{"compound": "RuCp2 adsorbed on α-quartz SiO2(0001) with 9.7 F per nm²", "system": "intact molecule, surface coverage 0.70 nm^-2", "method": "r2SCAN+rVV10", "shortest nonbonded distance from adsorbate H to surface O [Å]": 2.57}